{"formula": "brannerite-type ZnV2O6", "sg": "C2/m", "xc": "rSCAN", "remark": "doubtful: it includes the strain energy of another functional's geometry", "enthalpy of formation [eV per atom]": -2.4}